With r²SCAN, we obtain for RhYP (P2_13) a color coordinate L* of 75, a CIELAB a* (+ red, − green) of 1, a CIELAB yellow-blue coordinate b* of -3 and a CIELAB chroma C* of 3.
With r²SCAN, we obtain for SrNi2Rh3 (P6/mmm) a magnetic moment per atom of 0.00 μB per atom.
With r²SCAN, we obtain for ZnNi6La12 (Im-3) an ωp of 2.20 eV, an rms electron group velocity at EF of 2.41 ×10⁵ m/s and a ρλ of 26.4 ×10⁻¹⁶ Ω m².
With r²SCAN+U shifted to the HSE06 gap, we obtain for CrFeRbF6 (C2) a refractive index extrapolated to infinite wavelength of 1.46, an ion-clamped dielectric constant of 2.12, a real part of the complex refractive index at 589 nm of 1.47, a long-wavelength birefringence of 0.017, a 589 nm birefringence of 0.020 and a reciprocal dispersive power of 57.
Calculations on Rh5AgS8 (F-43m) with r²SCAN yield a magnetic moment per atom of 0.14 μB per atom.
Calculations on KAtO3 (R3m) with r²SCAN shifted to the HSE06 gap with spin–orbit coupling yield a refractive index extrapolated to infinite wavelength of 2.60, an ion-clamped dielectric constant of 6.77, a real part of the complex refractive index at 589 nm of 2.59, a long-wavelength birefringence of 0.431, a 589 nm birefringence of 0.270 and an absorption threshold for vertical transitions at α = 1 μm⁻¹ of 0.98 eV.
With r²SCAN+U+rVV10, we obtain for AuCoF6 (P-1) a C24 of 6.1 GPa, a C25 of -11.3 GPa, a C26 of -2.6 GPa, a C34 of -12.9 GPa, a C35 of 14.1 GPa and a C36 of -8.6 GPa.
With r²SCAN, we obtain for Co3Sc2Si (R-3m) a Fermi-level DOS projected onto Sc 3d orbitals (per eV per Sc atom) of 0.52, a Fermi-level DOS projected onto Co 3d orbitals (per eV per Co atom) of 0.48 and a Fermi-level DOS projected onto Si 3p orbitals (per eV per Si atom) of 0.17.